Simulation summary

* Al2PSb [R-3m]: LAK density of electronic states g(E) within roughly 0.4 eV on either side of the Fermi level 0.311 states/eV per atom
* La2Ni3RuSi4 [P-4m2], V_Si⁰ (site 1 of 3), 30-site supercell: r²SCAN+SOC density of electronic states g(E) within roughly 0.4 eV on either side of the Fermi level 0.510 states/eV per atom
* Pd5Si2Y2 [P4/mmm]: N12 density of electronic states g(E) within roughly 0.4 eV on either side of the Fermi level 0.336 states/eV per atom
* CaLaTi2O6 [R32]: DFT-LDA density of electronic states g(E) within roughly 0.4 eV on either side of the Fermi level 0.275 states/eV per atom
* Y4MnGe8 [Pmm2]: GGA-PBEsol density of electronic states g(E) within roughly 0.4 eV on either side of the Fermi level 0.516 states/eV per atom, spin polarization near E_F -14.32 %, largest on-site spin moment 1.932 Bohr magnetons
* Zr5Co2Ga [I4/mcm], Li substituting for Ga, 1 in 4: GGA-PBEsol density of electronic states g(E) within roughly 0.4 eV on either side of the Fermi level 1.169 states/eV per atom
* La3NiPd2Sn3 [P31m], Ga_Sn, on 1 of 9 sublattice sites: HISS density of electronic states g(E) within roughly 0.4 eV on either side of the Fermi level 0.263 states/eV per atom
* CuMn4S8 [F-43m]: WC (remark: not the ground state) density of electronic states g(E) within roughly 0.4 eV on either side of the Fermi level 0.492 states/eV per atom, spin polarization near E_F -30.72 %, largest on-site spin moment 2.930 Bohr magnetons
* TiWGe2Si2 [F222]: BLYP density of electronic states g(E) within roughly 0.4 eV on either side of the Fermi level 0.360 states/eV per atom
* Au2Hg3Y2 [C2/m]: DFT-LDA density of electronic states g(E) within roughly 0.4 eV on either side of the Fermi level 0.548 states/eV per atom
* ordered Hf0.2Ti0.8C [C2/m]: r²SCAN+SOC density of electronic states g(E) within roughly 0.4 eV on either side of the Fermi level 0.137 states/eV per atom
* Ba2O6RuZr [I4/mmm], H_O, on 1 of 18 sublattice sites: GGA-PBEsol density of electronic states g(E) within roughly 0.4 eV on either side of the Fermi level 0.316 states/eV per atom, spin polarization near E_F -54.54 %, total magnetic moment per cell 4.998 Bohr magnetons, largest on-site spin moment 1.097 Bohr magnetons
* Ba2PtZn2 [C2/m], Pd_Pt, on 1 of 6 sublattice sites: r2SCAN meta-GGA density of electronic states g(E) within roughly 0.4 eV on either side of the Fermi level 0.625 states/eV per atom
* TaNb2AlB8 [P6/mmm], Ti substituting for Ta, 1 in 4: DFT-LDA density of electronic states g(E) within roughly 0.4 eV on either side of the Fermi level 0.250 states/eV per atom
* tetragonal cupric chromite [I4_1/amd], Ga_Cu, on 1 of 4 sublattice sites: GGA-PBEsol density of electronic states g(E) within roughly 0.4 eV on either side of the Fermi level 0.441 states/eV per atom, spin polarization near E_F 97.84 %, total magnetic moment per cell 22 Bohr magnetons, largest on-site spin moment 2.428 Bohr magnetons
* NbCrNi14 [P4/mmm], neutral Ni vacancy (site 2 of 5), 32-atom cell: r2SCAN meta-GGA density of electronic states g(E) within roughly 0.4 eV on either side of the Fermi level 1.037 states/eV per atom, spin polarization near E_F -38.32 %, total magnetic moment per cell 15.65 Bohr magnetons, largest on-site spin moment 2.513 Bohr magnetons